We ran r2SCAN on tetragonal Cd4YSr [#119] and found that its ⟨dNN⟩ is 2.950 Å, its unit-cell edge length a is 4.355 Å, its c is 17.89 Å and its mean distance between the cadmium site and the 3 closest atoms is 2.762 Å. We ran AM05 on orthorhombic Cu2RuW [#40] (remark: doubtful: it includes the strain energy of another functional's geometry) and found that its heat of formation is 0.22 eV per atom. When HfTi2Os3Al6 [Imm2] is calculated with PBEsol, the atomic volume is 14.7 Å³/atom. We ran HSE06 on tetragonal Ru2LaGeP [#107] and found that its mean density of states in a window of roughly ±0.2 eV centred on EF is 0.332 states/eV per atom.